Calculated properties

- CrFeCoGa [F-43m], (110) surface, 6.0 Å film: PBEsol (remark: doubtful) density of states within about 0.2 eV of the Fermi level 1.158 states/eV per atom, spin polarisation near the Fermi level 19.06 %, largest spin moment on one atom 1.423 μB
- TiNbSi [P-62m]: PET-MAD-S 1.6 (machine-learned potential) bulk modulus 165 GPa
- Al3GaInO8 [#8]: LDA density of states within about 0.4 eV of the Fermi level 0.422 states/eV per atom
- ordered AlP0.2Sb0.8 [#82], neutral vacant Al site (Va_Al) (next to 4 Sb), vs. pure elements, 40 atoms/cell: r²SCAN (remark: doubtful) formation energy 3.1 eV